First-principles data

CrNi5 (P4/mmm) | HSE12 | calculated energy gap: 0.0 eV
(110) Ga2Ag3Au8 surface (Cmmm), 7.0-Å-thick slab | r²SCAN (remark: doubtful) | workfunction: 4.7 eV
Nb2TaLiO8 (P-1) | r²SCAN | V/N: 11 Å3/atom
YAu2Ga2 (I4/mmm) | optB86b-vdW (remark: doubtful: it includes the strain energy of another functional's geometry) | formation energy: -0.6 eV/atom
Al7P6As (R3m), neutral V_Al (site 6 of 7), 56 atoms/cell | PBEsol (remark: doubtful: the moment doesn't fit the electron count, so bands are partly filled on this k-mesh) | total spin magnetic moment of the cell: 1.194 μ_B | maximum site-projected spin moment: 0.293 μ_B
(100) Al8Mo2W surface (C2/m), 4.5-Å-thick slab | HSE06 | DOS near EF (about ±0.2 eV): 0.335 states/eV per atom
CsCrVCl6 (P312), (11-20) surface, 12.4 Å film | HSE06 | maximum site-projected spin moment: 3.536 μ_B
BiSO3F (P21/m) | SevenNet-l3i5 (machine-learned potential) | formation energy: -1.5 eV/atom
SnNbK2O6 (Fm-3m), neutral Nb_Sn, 40 atoms/cell | mBEEF | DOS near EF (about ±0.4 eV): 0.431 states/eV per atom
Ge2SnF8 (C2/m), free-standing 2D crystal, 1-layer | vdW-DF3-opt2 (remark: doubtful: it includes the strain energy of another functional's geometry) | formation energy: -2.3 eV/atom
(0001) Co2Fe7 surface (P-3m1), 7.3-Å-thick slab | r²SCAN+rVV10 | DOS near EF (about ±0.2 eV): 0.652 states/eV per atom | spin polarisation of the electronic states near the Fermi level: -52.96 % | maximum site-projected spin moment: 3.063 μ_B
Ti3Te (P1), Cl_Te, substituted fraction x = 1/8 | PBEsol | DOS near EF (about ±0.4 eV): 0.893 states/eV per atom